Simulation summary

amorphous In-Ga-Zn oxide (In:Ga:Zn = 3:2:1), O atom (bonded to 3 In; 3.09 Å from the defect) at an O vacancy holding two H (charge +2; as one H on metal and a hydroxyl; the missing O was bonded to 3 In and 1 Ga; nearest metals In at 2.1 Å, In at 2.2 Å, Ga at 2.4 Å, In at 2.4 Å and Ga at 3.7 Å) / HSE06 on r2SCAN geometries (remark: such values missed their lab check; a learned potential made the glass) / quadrupole coupling C_Q of ¹⁷O 5.60 MHz
gaseous trichloro(methyl)silane (SiMeCl3), Si atom (bonded to C and 3 Cl), isolated gas-phase molecule / all-electron r2SCAN ΔSCF on r2SCAN+rVV10 geometries / core-level Si 2p3/2 binding-energy shift (relative to Si bonded to 4 H in gaseous SiH4) 1.87 eV
β-Ga2O3 (C2/m), Re on Ga's site, charge +1, spin 3/2, on the Ga site with 6 O at a mean 2.00 Å, about Cs symmetry, nucleus: O with 2 Ga at 1.86 to 1.98 Å and 1 Re at 2.00 Å, 2.0 Å from the atom with the most spin, mean of 2 alike / HSE06 / net p spin on the atom (in its PAW sphere) 0.051 electrons
Ni2Al3 (P-3m1, #164), niobium diffusing by the vacancy mechanism, at an Al lattice site with a paired Al vacancy, rich limits bounded by the pure elements or by spontaneously forming vacancies, no competing compounds included / PBEsol on r2SCAN geometries (remark: the same calculation in r2SCAN missed its lab check; a structure wasn't relaxed in its final electronic state; an upper bound; diffusion in real samples may be far faster) / activation energy of diffusion with equilibrium vacancies (Ni-rich) 2.51 eV / activation energy of diffusion with equilibrium vacancies (Al-rich) 3.55 eV
copper (Fm-3m, #225), Si_Cu–Ti_Cu defect pair, cell with 108 lattice sites, actual separation 3.57 Å, nominal site separation 3.57 Å, 4 mutual host neighbours / r2SCAN (remark: this method missed its lab check on indium's pairs in Cu and Ag) / binding energy (positive if they attract) -0.016 eV
the reaction Ru(acac)2(CO)2* → Ru(acac)2(CO)* + CO* on Ru(10-15) precovered with 8.9 H per nm², 1.69 nm² cell, acac: acetylacetonate / harmonic transition-state theory on rev-vdW-DF2 (remark: this method missed its lab check on clean surfaces' barriers; may be too fast, as any rise to the separated fragments isn't counted) / log10 of the forward rate constant in s⁻¹ (200 °C) 12.3 / log10 of the forward rate constant in s⁻¹ (300 °C) 12.4 / log10 of the forward rate constant in s⁻¹ (400 °C) 12.5
the gas-phase oxidative addition IrH(CO)3 + Si2H6 → IrH(SiH3)2(CO)3 / transition-state theory with Eckart tunneling on PW6B95-D3(BJ)//ωB97X-D3(BJ) (remark: the same calculation in ωB97M-V missed its lab check on rates; may be far slower at low pressure) / log10 of the rate constant in cm³ molecule⁻¹ s⁻¹ (100 °C, high-pressure limit) -16.6 / log10 of the rate constant in cm³ molecule⁻¹ s⁻¹ (200 °C, high-pressure limit) -16.2 / log10 of the rate constant in cm³ molecule⁻¹ s⁻¹ (300 °C, high-pressure limit) -15.9 / log10 of the rate constant in cm³ molecule⁻¹ s⁻¹ (400 °C, high-pressure limit) -15.7
bare β-Si3N4(0001), reaction SiH(NMe2)3 → SiH(NMe2)2* + NMe2* (dissociative adsorption), 1.50 nm² cell / r2SCAN+rVV10 / change in the cell's outward dipole (with the products adsorbed, from the surface before the step) 1.31 e Å
ZB indium(III) phosphide, substitutional nitrogen impurity at the phosphorus site adjacent to a substitutional oxygen impurity at the phosphorus site, charge 0, spin 1/2, about Cs symmetry, nucleus: P with 4 In at 2.55 to 2.60 Å, 4.44 Å from the atom with the most spin, mean of 2 alike / r2SCAN on HSE06 geometries (remark: the isotropic part lacks core polarization) / isotropic ³¹P hyperfine coupling a 50.2 MHz / axial ³¹P hyperfine coupling b (A∥ = a + 2b) 4.56 MHz
reactant complex of the gas-phase abstraction Rh(MeCp)(chd) + O → Rh(cyclo[C(CH2)CHCHCHCH])(chd) + OH, triplet; chd: 1,3-cyclohexadiene / PBE0-D3(BJ)//ωB97X-D3(BJ) (remark: not checked against measurements) / enthalpy at 298 K relative to the separated reactants -182.7 kJ/mol
interfacial N dangling bond backed by two Si and one Ga, with H added, in Si3N4 on the polar faces of Al0.25Ga0.75N, 1.4 Å on the a-Si3N4 side of interface 1, Al0.25Ga0.75N(0001) metal face / HSE06 (remark: one site in one model; a metastable level; the glass itself may hold the carrier; a lower structure may be missing; the defect moves or rebonds away from this site; the carrier is trapped on other atoms nearby; this method missed its lab check) / transition level above valence band of Al0.25Ga0.75N (+1/0) 0.88 eV
amorphous In-Zn oxide (In:Zn = 1:1), O atom (bonded to 1 In and 3 Zn; 3.17 Å from the defect) at an O vacancy (charge 0; the missing O was bonded to 1 In and 3 Zn; nearest metals In at 1.9 Å, Zn at 2.0 Å, Zn at 2.3 Å, Zn at 2.4 Å and In at 2.9 Å) / LAK on r2SCAN geometries (remark: such values missed their lab check; a learned potential made the glass; it may ionize in a larger cell) / quadrupole coupling C_Q of ¹⁷O -1.52 MHz
bare Al(111), ordered monolayer of the thiol C12H10S (R-SH → RS* + ½ H2, R = biphenyl-4-yl), 4.84 molecules per nm², 2 per cell / rev-vdW-DF2 (remark: this kind of calculation missed its lab check; such changes were mostly too negative; a thicker slab binds a little more weakly) / change in work function on coating -0.73 eV
low-cristobalite SiO2(101) carrying 4.9 single silanol (≡Si–OH) sites per nm², etch step (*CH2)2(*O)SiF + HF(g) + H2O(g) → (*CH2)2SiF2 + *OH + H2O(g) (HF breaking the Si-O back bond, with H2O as the proton's relay; CH2 in place of two of the site's O neighbours), lateral cell size: 1.63 nm² / r2SCAN+rVV10 / length of the new Si-F bond in the product 1.60 Å / length of the new O-H bond in the product 0.96 Å
sinoite (disilicon dinitride oxide), silicon-site vacancy, minimum-energy configuration at every charge state / r2SCAN (remark: not checked against measurements) / relaxation volume (charge 0) -10.8 Å³ / slope of the formation energy with tensile biaxial strain in the (001) plane (charge 0) 336 meV/% / slope of the formation energy with tensile strain under uniaxial stress along [100] (charge 0) 6 meV/%
aqueous half-reaction [WOF(OH)3]⁻ + H2O + e⁻ ⇌ [WF(OH)5]²⁻ / r2SCAN-D4/SMD//B3LYP-D4 with 12 explicit outer waters (remark: the method's mean absolute error on like measurements is 0.30 V) / standard reduction potential vs SHE -1.53 V
Si0.5Ge0.5(100) with Si–OH and Ge–H on every dimer, alternating sides along the dimer row, C atom (in C8H25N4Zr; bonded to 3 H and N; one of 8 alike) of reacted Zr(NMe2)4 (turned into C8H25N4Zr (with H from the slab, on O)), areal coverage of 0.82 per square nanometer / r2SCAN on r2SCAN+rVV10 geometries (remark: one random arrangement of the alloy; other products may be lower) / Bader charge of C (ground state) 0.31 e / Bader charge of C (with the core hole, counting its charge) -0.80 e / adsorbate's gain of Bader electrons with the core hole (which overstates the charge transfer) 0.08 / range of the initial-state C 1s shifts over the like atoms (highest less lowest) 0.54 eV
amorphous Al2O3 with 7.2 OH per nm², C atom (bonded to 3 H and C; 2.3 Å above the adsorbate-free surface's top heavy atom) of intact adsorbed Hf(NEtMe)4, coverage 0.45 per nm² / HSE06 ΔSCF on r2SCAN+rVV10 geometries (remark: not checked against measurements; one small patch, and a learned potential made the glass; the surface is metastable, as it has a lower form; at best metastable, as a reacted form is lower) / core-level C 1s binding-energy shift (relative to C bonded to 3 H and C in gaseous Hf(NEtMe)4) -0.47 eV
a bilayer of GaSe-type Ga2SSe (Se-Ga-Ga-S from the bottom) on SnS2 in AbC BaaB stacking, sites lettered from the bottom, anions in capitals, strained to a common lattice / rev-vdW-DF2 (remark: not checked against measurements; sensitive to the choice of valence shells) / energy relative to AbC AccA stacking 8.72 meV per unit cell / interlayer spacing between the facing atomic planes 3.121 Å
the aqueous oxidation of the Ge-Ge bond of Ge(GeH3)(OH)2-GeH3 (a cluster model of germanium) by Br2, 3 further explicit waters, etchant at 1 mol/L, one-step oxidation / r2SCAN-D4/SMD//B3LYP-D4 (remark: this method missed its lab check) / Gibbs energy of the reactant complex relative to the separated reactants (25 °C) 24.6 kJ/mol / Gibbs energy of the transition state relative to the separated reactants (2 Ge-Br bonds form, Ge-Ge breaks and Br-Br breaks, 25 °C) 42.5 kJ/mol / Gibbs energy of the product complex relative to the separated reactants (25 °C) -231.6 kJ/mol
RuTi (Pm-3m, #221), Y in solid solution, Δμi ≤ 0 and vacancy E_f ≥ 0 as the only bounds on the rich limits, no limits from other compounds / RPBE on r2SCAN geometries (remark: the same calculation in r2SCAN missed its lab check; this route is in doubt) / equilibrium activation energy of diffusion by Ti vacancies, from its most stable site (Ru-rich) 4.16 eV / equilibrium activation energy of diffusion by Ti vacancies, from its most stable site (Ti-rich) 5.64 eV
bare tetragonal W2N(001), of the β-Mo2N type, etch step *W + *NH2 + HF(g) → *W-F + NH3(g) (HF turning NH2 into NH3; once the site has reacted with 2 HF), 1.46 nm² cell / r2SCAN+rVV10 (remark: not checked against measurements; other bonds change too; the surface is metastable, as it has a lower form) / reaction energy (from the separated reactants to the separated products, at the best site found) 0.13 eV
amorphous ternary oxide containing gallium and zinc in a mole ratio of 2 to 1, O atom (bonded to 1 Ga and 2 Zn; 1.95 Å from the defect) at interstitial H (charge +1; as a hydroxyl; nearest metals Zn at 2.4 Å, Zn at 2.5 Å, Ga at 2.6 Å, Zn at 2.7 Å and Ga at 3.0 Å) / r2SCAN (remark: not checked against measurements; a learned potential made the glass; includes a lasting rearrangement of the glass; without the cell's charged background, about 0.2 eV higher per unit of positive charge; with the core hole its sign may differ) / initial-state O 1s binding-energy shift (relative to its element's mean in the defect-free film) -0.51 eV / initial-state O 1s binding-energy shift (relative to the same atom without the defect) 0.05 eV
4H-SiC (P63mc), Be on C's site, 4H polytype, charge +3, spin 1/2, on the quasi-cubic site of C, about C1 symmetry, nucleus: Si with 3 C at 1.82 to 1.89 Å and 1 Be at 2.24 Å, 3.4 Å from the atom with the most spin / r2SCAN on HSE06 geometries / net spin on the atom (in its Voronoi cell) 0.178 electrons
decomposition of CH3OH* to CH3O* + H* over Ir(211) in the presence of coadsorbed cyclopentadienyl (Cp) at 1.6 nm⁻², periodic surface cell of 1.82 square nanometres / RPBE//rev-vdW-DF2 (remark: any barrier to entering the layer is left out) / energy of the transition state relative to the gas-phase reactant 0.42 eV
monoclinic HfO2(-111) hydroxylated to 2.3 bridged and 2.3 terminal OH groups/nm², O atom (bonded to S; accepting an H bond from O) of intact adsorbed SOCl2, areal coverage of 0.76 per square nanometer / r2SCAN on r2SCAN+rVV10 geometries (remark: partly dissociated, with a bond stretched by over 18%; at best metastable, as a reacted form is lower) / Bader charge of O (ground state) -1.25 e / Bader charge of O (with the core hole, counting its charge) -0.74 e / adsorbate's gain of Bader electrons with the core hole (which overstates the charge transfer) 0.30
amorphous ternary oxide containing gallium and zinc in a mole ratio of 1 to 5, O atom (bonded to 1 Ga and 2 Zn; 2.99 Å from the defect) at interstitial H (charge -1; as H on metal; nearest metals Zn at 1.7 Å, Zn at 1.8 Å, Zn at 2.9 Å, Zn at 3.0 Å and Ga at 3.1 Å) / LAK on r2SCAN geometries (remark: such values missed their lab check; a learned potential made the glass; usually not the lowest form at this charge) / quadrupole coupling C_Q of ¹⁷O 4.18 MHz
amorphous ternary oxide containing gallium and zinc in a mole ratio of 5 to 1, Ga atom (bonded to 4 O; to 5 O without the defect; 3.04 Å from the defect) at interstitial H (charge +1; as a hydroxyl; nearest metals Ga at 2.4 Å, Ga at 2.5 Å, Ga at 2.9 Å, Ga at 3.0 Å and Ga at 3.0 Å) / r2SCAN (remark: such values missed their lab check; a learned potential made the glass) / quadrupole coupling C_Q of ⁷¹Ga -23.6 MHz / field-gradient asymmetry η 0.57
bare rutile GeO2(110), ordered monolayer of the alcohol C4H10O (R-OH → RO* + H*, R = butyl, H* on a surface anion) / rev-vdW-DF2 (remark: this kind of calculation missed its lab check; sensitive to the slab's thickness; at one density or more, protons moved, so the layer isn't quite the equation's product) / packing density with the lowest energy per molecule (out of 2.8, 3.74 and 4.2) 2.80 molecules/nm²
amorphous ternary oxide containing indium and zinc in a mole ratio of 1 to 5, 11 O atoms (those within 4 Å of the defect) at an O vacancy (charge +2; the missing O was bonded to 1 In and 3 Zn; nearest metals Zn at 2.4 Å, Zn at 2.5 Å, Zn at 2.7 Å, Zn at 3.1 Å and In at 3.1 Å) / r2SCAN (remark: not checked against measurements; a learned potential made the glass; includes a lasting rearrangement of the glass; without the cell's charged background, about 0.2 eV higher per unit of positive charge) / mean initial-state O 1s binding-energy shift (relative to the same atoms without the defect) 0.24 eV
hydroxylated (-111) surface of monoclinic ZrO2 with 4.5 bridging OH groups per nm², surface O atom (bonded to 3 Zr, and to Zr of the adsorbate; 0.8 Å below the adsorbate-free surface's top heavy atom) beside the adsorbed product of the step O-Zr(C5H5)(NMe2)2* + O3 → O-Zr(C5H5)(NMe2)(NMeCH2-OOOH)* (earlier: ZrCp(NMe2)3 binds at O-H and loses NMe2 as HNMe2), areal coverage of 0.75 per square nanometer / HSE06 ΔSCF on r2SCAN+rVV10 geometries (remark: its lab check passed, but had no case like this; the product may have lower forms) / core-level O 1s binding energy (from the vacuum level of the adsorbate-free surface, calibrated to one measured line) 534.60 eV / core-level O 1s binding-energy shift (relative to the substrate's own line) -0.04 eV
single Y interstitial in amorphous SiO2 containing one OH group for every six Si atoms, q = +1, midgap Fermi level, mean over the most stable site in each supercell / r2SCAN+rVV10 on r2SCAN geometries (remark: not checked against measurements; the glass is a bond-switching model) / solution energy (against bulk Y) -3.81 eV / solution energy (against a free Y atom) -8.15 eV